| Crystal | Case | Method | Result |
|---|---|---|---|
| gaseous WO(OMe)2 | name: dimethoxooxotungsten | ωB97X-D3(BJ) | shortest W–O bond length (central atom to ligand) 1.688 Å; longest W–O distance from the central atom to a ligand 1.841 Å; smallest ∠(O–W–O) 117 degrees; ∠(O–W–O)_max 126 degrees |
| gaseous WO2(OMe)⁺ | singlet, cation of: methoxodioxotungsten | ωB97X-D3(BJ) | shortest W–O bond length (central atom to ligand) 1.677 Å; longest W–O distance from the central atom to a ligand 1.792 Å; smallest ∠(O–W–O) 105 degrees; ∠(O–W–O)_max 107 degrees |
| gaseous WO(OEt)4 | - | PBE0-D3(BJ) | shortest W-O distance, centre to ligand 1.693 Å; longest W–O coordination distance at the W center 1.907 Å; IAO atomic charge at the W centre 1.99 e; Bader charge of the central W atom 3.08 e |
| gaseous WO2(OiPr)2⁺ | doublet, cation of: diisopropoxodioxotungsten | ωB97X-D3(BJ) | shortest W–O bond length (central atom to ligand) 1.682 Å; longest W–O distance from the central atom to a ligand 1.869 Å; smallest ∠(O–W–O) 102 degrees; ∠(O–W–O)_max 112 degrees |
| gaseous WO2(OH)(OtBu)⁻ | doublet, anion of: (tert-butoxo)(hydroxo)dioxotungsten | ωB97X-D3(BJ) | shortest W–O bond length (central atom to ligand) 1.743 Å; longest W–O distance from the central atom to a ligand 1.987 Å; smallest ∠(O–W–O) 81 degrees; ∠(O–W–O)_max 115 degrees |
| gaseous WO2H(OiPr) | name: hydrido(isopropoxo)dioxotungsten | ωB97X-D3(BJ) | shortest W–O bond length (central atom to ligand) 1.702 Å; longest W–O distance from the central atom to a ligand 1.852 Å; r(W-H) (center to ligand) 1.727 Å; narrowest H–W–O angle 105 degrees; ∠(H–W–O)_max 109 degrees; smallest ∠(O–W–O) 110 degrees |
| gaseous WO2(OMe)2⁻ | doublet, anion of: dimethoxodioxotungsten | ωB97X-D3(BJ) | shortest W–O bond length (central atom to ligand) 1.744 Å; longest W–O distance from the central atom to a ligand 1.981 Å; smallest ∠(O–W–O) 85 degrees; ∠(O–W–O)_max 115 degrees |